DFT results

rev-vdW-DF2 predicts that the SiHCl$_2$–H bond-breaking step SiH$_2$Cl$_2$* → SiHCl$_2$* + H* on Si-terminated t-WSi$_2$(112) with 4.0 N(CH$_3$)$_2$ nm⁻² preadsorbed (lateral cell area: 1.24 nm²) (remark: the barrier may be too high, as the path starts above the reactants' lowest state) has a d$_{TS}$(Si-H), breaking bond of 1.66 Å, an absolute value of the transition-state imaginary frequency, frozen slab of 79 cm⁻¹, a net Bader charge of the adsorbate at the transition state of -0.42 e and a ZPVE correction to the forward barrier height of -0.06 eV.